DFT results

crystal; space group; case; method; remark; relative energy vs. the Pnnm polymorph [meV atom⁻¹]
orthorhombic indium monoselenide; Pnnm; started as P21/c; PBEsol; -; -0.29
hexagonal iron ditelluride; P63/mmc; -; MACE-MPA-0 (machine-learned potential); doubtful: it includes the strain energy of another functional's geometry; 191.9
rutile-type calcium bromide; P42/mnm; -; PBE; doubtful: it includes the strain energy of another functional's geometry; -2.31
cubic indium monosulfide; Fm-3m; -; PET-OMAD-S (machine-learned potential); -; 71.80
hexagonal cobalt ditelluride; P63/mmc; -; rev-vdW-DF2; doubtful; 127.9
tetragonal MnTe2Zn; P-4m2; -; PBEsol; "not the ground state; doubtful: it includes the strain energy of another functional's geometry"; -86.68